First-principles data

Within PBE+D3(BJ), TiReS3Se (P3m1, No. 156) is found to have a volume of 18.5 A^3/atom.
Within LDA, a sheet of TiTe2 is found to have an electron work function of 5.00 eV.
ScInN2 (R-3m, No. 166) (under 6 GPa) was studied in PBE, where its calculated VBM–CBM gap equals 1.92 eV.
Within HSEsol, MnZn (Pm-3m, No. 221) is found to have a magnetic moment of 1.95 μ_B/atom.